r2SCANh predicts that Zn2TiO4 [Imma, No. 74] has a total magnetic moment per atom of 0.00 μB per atom. PBEsol gives ordered Mg0.5Cd0.5HfIr2 [I41/amd, No. 141] a total magnetic moment per atom of 0.00 μB per atom. r2SCAN+rVV10 gives Mg5OS4 [P3m1, No. 156] a total magnetic moment per atom of 0.00 μB per atom. r2SCAN+rVV10 predicts that Ag3PS4 [C2, No. 5] has a total magnetic moment per atom of 0.00 μB per atom. r2SCAN predicts that Au3Hg [P-3m1, No. 164] has a total magnetic moment per atom of 0.00 μB per atom. r2SCANh predicts that SrCu2O4 [I41/a, No. 88] has a total magnetic moment per atom of 0.00 μB per atom. r2SCAN+U predicts that LaTi(BO3)2 [P-1] (remark: the magnetic order is undecided) has a total magnetic moment per atom of 0.10 μB per atom. HSE06+D3 predicts that Cd2GeSiAs4 [I-4] has a total magnetic moment per atom of 0.00 μB per atom. r2SCAN+rVV10 gives Zn2SnSb2I2 [P-4m2, No. 115] a total magnetic moment per atom of 0.00 μB per atom. r2SCAN+rVV10 gives VSbO4 [I41/amd, No. 141] a total magnetic moment per atom of 0.00 μB per atom. r2SCAN predicts that Zn2Al2SbAsTe2 [P21] has a total magnetic moment per atom of 0.00 μB per atom. r2SCAN predicts that Mg2ZnBN3 [P63/mmc] has a total magnetic moment per atom of 0.00 μB per atom. r2SCAN predicts that Mg2MnIrO6 [R3, No. 146] has a total magnetic moment per atom of 0.20 μB per atom. r2SCAN+rVV10 gives BaLaThCu3Sb4 [Cc, No. 9] a total magnetic moment per atom of 0.00 μB per atom. r2SCAN+rVV10 predicts that RhB [F-43m, No. 216] has a total magnetic moment per atom of 0.00 μB per atom. r2SCAN gives Li3AgAu2Te3 [C2/m] a total magnetic moment per atom of 0.00 μB per atom. HSE06 gives Na2BaS2 [P-3m1, No. 164] a total magnetic moment per atom of 0.00 μB per atom. r2SCAN+rVV10 predicts that CdSnP2 [P-4m2, No. 115] has a total magnetic moment per atom of 0.00 μB per atom. PBEsol predicts that NiCu3Ga4Al4 [P-43m, No. 215] has a total magnetic moment per atom of 0.00 μB per atom. HSE06 gives ZnGa2ON2 [Cmc21, No. 36] a total magnetic moment per atom of 0.00 μB per atom. r2SCAN gives Cu2AlBTe4 [I-4, No. 82] a total magnetic moment per atom of 0.00 μB per atom. HSE06 predicts that SrTa2N4 [P21, No. 4] has a total magnetic moment per atom of 0.00 μB per atom. r2SCAN predicts that Mg2GaSbN4 [I-42m, No. 121] has a total magnetic moment per atom of 0.00 μB per atom. r2SCAN+rVV10 gives HfTiAlB6 [P-6m2] a total magnetic moment per atom of 0.00 μB per atom. r2SCAN+rVV10 predicts that Na2YO2 [P-3m1, No. 164] has a total magnetic moment per atom of 0.00 μB per atom. r2SCAN gives Al3Te5 [P-1] a total magnetic moment per atom of 0.00 μB per atom. r2SCAN predicts that BeB2 [R-3m] has a total magnetic moment per atom of 0.00 μB per atom. HSE06 predicts that Al2SiO5 [I41/amd, No. 141] has a total magnetic moment per atom of 0.00 μB per atom. r2SCAN gives Ti6Ni16Ge7 [Fm-3m, No. 225] a total magnetic moment per atom of 0.00 μB per atom. r2SCAN predicts that Y2IrO6 [P21/c, No. 14] has a total magnetic moment per atom of 0.00 μB per atom. r2SCAN+U gives Rb3CuO2 [P41212, No. 92] a total magnetic moment per atom of 0.00 μB per atom. r2SCAN gives GaGe2Si4As [I-4, No. 82] a total magnetic moment per atom of 0.00 μB per atom.